## full-Heusler TiMn2Al, point defect In(Al), sublattice concentration 1/8
PBEsol results
remark: doubtful
unit-cell parameter a: 5.909 Å
mean distance between the dopant and its 8 nearest neighbours: 2.618 Å
volume change per atom: 1.509 %